Computed values

Compound; System; Method; Remark; Dissociation energy at 0 K [eV]
gas-phase dissociation Te(NEt2)(OH) → Te(NEt2) + OH; -; PBE0-D3(BJ)//ωB97X-D3(BJ); not checked against measurements; 2.61
the gas-phase dissociation La(NH2)(OiPr)2 → La(NH2)(OiPr) + OiPr; -; ωB97M-V//ωB97X-D3(BJ); not checked against measurements; 4.82
gas-phase dissociation Nb(NtBu)(OH) → Nb(OH) + NtBu; -; CCSD(T)//ωB97X-D3(BJ); "not checked against measurements; a ground state's spin is unsure"; 5.64
gas-phase dissociation As(NHMe)3 → As(NHMe)2 + NHMe; -; CCSD(T)//ωB97X-D3(BJ); not checked against measurements; 2.83
the gas-phase dissociation Co(CO)2(NO)(py) → Co(CO)(NO)(py) + CO; py: pyridine; B2GP-PLYP-D3(BJ)//ωB97X-D3(BJ); not checked against measurements; 1.84
the gas-phase dissociation Mg(EtCp)(NH2) → Mg(NH2) + EtCp; -; PBE0-D3(BJ)//ωB97X-D3(BJ); not checked against measurements; 3.36
gas-phase dissociation ZrPh(OMe)3 → ZrPh(OMe)2 + OCH3; -; PBE0-D3(BJ)//ωB97X-D3(BJ); not checked against measurements; 4.87
gas-phase dissociation NbCl4(NEtMe) → NbCl4 + NEtMe; -; r2SCAN-D4//ωB97X-D3(BJ); not checked against measurements; 2.47